Calculated properties

[ωB97M-V//ωB97X-D3(BJ)] the gas-phase dissociative electron attachment e⁻ + NbF2Cl3 → NbF2Cl2⁻ + Cl (remark: not checked against measurements; a ground state's spin is unsure): 0 K thermochemical limit for the reaction = 1.11 eV
[r²SCAN on HSE06 geometries] α-aluminum(III) oxide (No. 167), Si atom occupying an Al lattice site paired with the H interstitial (Si_Al–H_i), charge -1, spin 1/2, about C3 symmetry, nucleus: Al with 6 O at 1.78 to 1.99 Å, 3.94 Å from the atom with the most spin, mean of 3 alike: ²⁷Al C_Q = -5.72 MHz, N↑ − N↓ in the atom's Voronoi cell = 0.002 electrons
[r²SCAN+rVV10 on rescaled rev-vdW-DF2 geometries] Si-terminated IrSi(011) with one Si atom in the surface plane replaced by N, unit cell with b < a < c (remark: the same calculation in rev-vdW-DF2 missed its lab check on pure metals): substitution energy of N for Si (N referenced to gas-phase NH3 minus 3/2 H2, Si to solid Si) = 3.94 eV, energy of the impurity at this site relative to the same kind of site 4.5 Å deep (negative means more stable here) = -1.57 eV
[PBEsol on r²SCAN geometries] tantalum aluminum carbide (Ta2AlC) (No. 194), W atom occupying an Al lattice site (WAl) (remark: not checked against measurements): solution energy of W relative to bulk W and bulk Al = 1.52 eV
[DFT (r2SCAN)] non-crystalline InGaZnO4, O atom (bonded to 1 In, 1 Ga and 1 Zn; 2.89 Å from the defect) at an O vacancy (charge +2; the missing O was bonded to 2 In and 2 Zn; nearest metals Zn at 2.2 Å, In at 2.3 Å, In at 2.4 Å, Zn at 2.5 Å and Zn at 3.4 Å) (remark: such values missed their lab check; a learned potential made the glass; the sign means little, as η is near 1): ¹⁷O quadrupolar coupling constant C_Q = -4.11 MHz, EFG tensor asymmetry = 0.99
[scalar-relativistic Hartree-Fock] pair of neutral O and Re atoms in vacuum, lowest electronic state found, head-on collision, vs. center-of-mass energy (remark: not checked against measurements): minimum internuclear distance at a collision energy of 300 eV = 0.680 Å, minimum internuclear distance at a collision energy of 1000 eV = 0.4805 Å, minimum internuclear distance at a collision energy of 3000 eV = 0.3265 Å
[DFT (r2SCAN)] non-crystalline In–Ga–Zn oxide with [In]:[Ga]:[Zn] = 3:1:2, O atom (bonded to 2 In, 1 Ga and 1 Zn; 3.60 Å from the defect) at an O vacancy (charge 0; the missing O was bonded to 1 In, 1 Ga and 2 Zn; nearest metals Ga at 1.8 Å, Zn at 1.9 Å, Zn at 2.4 Å, In at 2.5 Å and In at 3.4 Å) (remark: such values missed their lab check; a learned potential made the glass): ¹⁷O quadrupolar coupling constant C_Q = 1.05 MHz, EFG tensor asymmetry = 0.58
[r²SCAN+rVV10] Pd6 cluster adsorbed on monolayer MoS2, lowest-energy geometry found, no chemical reaction with the support (remark: this method missed its lab check): energy per atom to break the cluster up completely into isolated adatoms on the surface = 0.31 eV, single-atom removal energy, referenced to an isolated adatom on the surface = 0.51 eV, mean adsorption energy per atom relative to free atoms (positive = exothermic) = 2.95 eV, dissociation energy into adsorbed 4-atom and 2-atom clusters = 0.80 eV, dissociation energy into adsorbed 3-atom and 3-atom clusters = 0.78 eV
[DFT (r2SCAN)] junction with 4 atomic layers of NaCl-type HfN(001) sandwiched between bcc Mo(110) electrodes, bottom-to-top order, 7:5:7 commensurate interface supercell (surface cells per layer), max. strain 1.7%, layer-to-layer twist of close-packed rows 9°, then 9° (remark: an idealized interface): d between HfN and overlying molybdenum = 2.61 Å, nearest-neighbor N-Mo distance (shortest) across the upper HfN/Mo interface = 2.35 Å, nearest-neighbor Hf-Mo distance (shortest) across the upper HfN/Mo interface = 2.64 Å
[HSE06 on r²SCAN geometries] non-crystalline In–Ga–Zn oxide with [In]:[Ga]:[Zn] = 2:2:1, O atom (bonded to 2 In, 1 Ga and 1 Zn; to 1 In, 1 Ga and 1 Zn without the defect; 3.74 Å from the defect) at interstitial H (charge +1; as a hydroxyl; nearest metals In at 2.3 Å, Ga at 2.6 Å, In at 2.6 Å, In at 2.7 Å and Ga at 2.9 Å) (remark: such values missed their lab check; a learned potential made the glass): ¹⁷O quadrupolar coupling constant C_Q = 2.95 MHz
[hybrid DFT (HSE06)] α-quartz silicon(IV) oxide (No. 154), Ge atom occupying a Si lattice site (GeSi), lowest-energy structure taken separately for each charge (remark: not checked against measurements): relaxation volume in charge state 0 = 1.8 Å^3, slope of the defect formation energy versus biaxial strain in the (001) plane (tensile positive) for charge state 0 = -6 meV/%, strain derivative of the defect formation energy for uniaxial stress along [100] (tensile strain positive), charge state 0, minimum over defect orientations = -5 meV/%, strain derivative of the defect formation energy for uniaxial stress along [100] (tensile strain positive), charge state 0, maximum over defect orientations = 3 meV/%
[DD-r²SCAN] magnesium monoxide, B atom occupying a Mg lattice site (BMg), lowest-energy structure taken separately for each charge (remark: not checked against measurements): (0/+) level relative to the valence band maximum = 6.75 eV, pressure coefficient of the (+1/0) transition level relative to the valence band maximum = -5 meV/GPa, d(E_C − E_T)/dp, +1/0 level = 70 meV/GPa
[r²SCAN+rVV10//rev-vdW-DF2] reaction Mo(N(CH3)2)2(NH)* → Mo(N(CH3)2)2* + NH* on Mo/N-terminated β-Mo2N(001) (remark: this method puts whole depositions too far uphill): Δ_rE for separately adsorbed species = 0.00 eV
[RPBE] copper, Mn–vacancy pair (MnCu–VCu), in the most stable geometry along its diffusion pathway: m_loc (solute) = 3.8 Bohr magnetons, change in total magnetic moment due to the defect = 4.4 Bohr magnetons
[harmonic transition-state theory on RPBE//rev-vdW-DF2] surface decomposition of SiI2OH* to SiIOH* + I* on the Si termination of tetragonal-phase MoSi2(112): log10 of the rate constant of the forward reaction in s⁻¹ at 200 °C = 10.9, log10 of the rate constant of the forward reaction in s⁻¹ at 300 °C = 11.2, log10 of the rate constant of the forward reaction in s⁻¹ at 400 °C = 11.4, lg(k_rev/s⁻¹) at 300 °C, site-normalised, unit coverages = 7.6
[RPBE//rev-vdW-DF2] the reaction N2H4* + Cl* → NH2NH* + HCl* on N-terminated ε-TaN(10-11) (remark: probably too high; only an estimate, as no saddle converged; a reactant or product has no intact minimum): E_a relative to separately adsorbed reactants = 1.73 eV